GW (G0W0 from r2SCAN) run on GaAl2P3 (P63mc), As substituting for P (next to 4 Al), 1 in 18 finished: calculated largest energy gap near the Fermi level = 2.368 eV, calculated energy separation between the highest filled and lowest empty states = 2.368 eV
hybrid DFT (HSE06) run on chalcopyrite copper indium selenide (No. 122), Y on the In site (YIn), 1 in 8 (remark: doubtful: it includes the strain energy of another functional's geometry) finished: substitution energy E_sub = -2.56 eV